Computed values

A Br atom (no bond to the surface; accepting 5 H bonds from O) of reacted HBr (split into Br (with no bond to the surface) and H (on O)) on amorphous HfO2 with 6.7 OH per nm² (coverage 0.84 per nm²) was studied in r2SCAN ΔSCF on r2SCAN+rVV10 geometries (remark: its lab check passed, but had no case like this; one small patch, and a learned potential made the glass; other products may be lower), where its core-level Br 3d5/2 binding energy (from the vacuum level of the adsorbate-free surface, calibrated to one measured line) equals 72.59 eV.

Within r2SCAN+rVV10, scandium-doped wurtzite GaN (41.7% of cation sites) with dopants filling consecutive basal planes in turn (fully relaxed Ga₂₈Sc₂₀N₄₈ supercell) (remark: this method missed its lab check) is found to have an optical permittivity perpendicular to c of 5.92 and an optical permittivity along c of 5.89.

wurtzite-structure GaN with 25% of its cation sites occupied by Y (zero pressure, one Ga₃₆Y₁₂N₄₈ SQS) was studied in r2SCAN+rVV10 (remark: this method missed its lab check), where its optical permittivity perpendicular to c equals 5.90 and its optical permittivity along c equals 5.95.

The band of the antisymmetric N-H stretch of hydrogen-bonded NH2 bonded to Si (one mode per cell) at the reacting site after the step N-H* + Hf(NEtMe)4 → N-Hf(NEtMe)3* + HNEtMe on α-cristobalite SiO₂(101) surface with 4.9 NH₂/nm² (supercell cross-section 1.6 nm²) was studied in DFT-PBEsol (remark: not checked against measurements; one of several forms of this termination; the product may have lower forms; rough, from few k-points), where its infrared intensity (per cell, summed over both in-plane directions) equals 840 km/mol.